First-principles data

- TlAgHgTe2 (Pnma): DFT (r2SCAN) V/N 30.9 Å³/atom
- TlCuBe2Te4 (I-42m): hybrid DFT (HSE06) calculated minimum vertical gap between the valence and conduction bands 1.15 eV
- Sn2TeI2 (R-3m): hybrid DFT (HSE06) calculated minimum vertical gap between the valence and conduction bands 1.28 eV
- KNa2TaSe4 (I-42m): DFT (r2SCAN) mass per unit volume 3.92 g cm⁻³, cohesive energy Ec 3.86 eV/atom